First-principles data

At the vdW-DF3-opt1 level, orthorhombic cesium copper silver oxide Cs₄CuAg₃O₄ [Fmm2] shows an enthalpy of mixing ΔH_mix from the I4/mmm end members CsAgO and CsCuO of -0.162 meV/atom.